## TiNbC in P3m1
DFT-r2SCAN results
resistivity–mean free path product in the basal plane: 8.296 10⁻¹⁶ Ω m²
c-axis resistivity–mean free path product: 8.718 10⁻¹⁶ Ω m²

## C$_{3}$HfTa$_{2}$ in No. 164
DFT-PBEsol results
resistivity–mean free path product in the basal plane: 10.22 10⁻¹⁶ Ω m²
c-axis resistivity–mean free path product: 10.90 10⁻¹⁶ Ω m²
ν$_{VRH}$: 0.208
longitudinal acoustic velocity (polycrystalline average): 6.602 km/s
polycrystalline shear wave velocity: 4.009 km/s
θ$_{D}$ from elastic constants: 587.4 K